Computed values

GGA-PBEsol predicts that HfO2:Lu (Pca2₁, 12.5% cation-site substitution, 3.12% of O sites vacant for charge balance) (zero stress, single Hf28Lu4O62 SQS, single domain, axis 1 ∥ long axis, axis 3 ∥ P (fluorite reference)) (remark: not checked against measurements) has an elastic modulus C44 of 74 GPa, an elastic modulus C55 of 56 GPa and an elastic modulus C66 of 101 GPa. r2SCAN+rVV10 gives polar orthorhombic (Pca21) ZrO2 with Ge on 6.25% of the cation sites ((111) film at +1% biaxial strain, one quasi-random Zr30Ge2O64 cell, single domain, axis 1 the long one and 3 along the polarization as counted from fluorite) (remark: not checked against measurements) an elastic modulus C44 of 78 GPa, an elastic modulus C55 of 52 GPa and an elastic modulus C66 of 92 GPa. LDA gives the noncentrosymmetric orthorhombic Pca2₁ polymorph of HfO2 (film orientation (101), biaxial strain -3%, domain state: single, tensor axes: 1 = long axis, 3 = P direction from the fluorite reference) (remark: not checked against measurements) an elastic modulus C44 of 104 GPa, an elastic modulus C55 of 113 GPa and an elastic modulus C66 of 161 GPa. r²SCAN predicts that Pca2₁ HfO2 with Gd on 12.5% and Ta on 12.5% of the cation sites (zero stress, single Hf24Gd4Ta4O64 SQS, single domain, axis 1 ∥ long axis, axis 3 ∥ P (fluorite reference)) (remark: not checked against measurements) has an elastic modulus C44 of 88 GPa, an elastic modulus C55 of 78 GPa and an elastic modulus C66 of 122 GPa.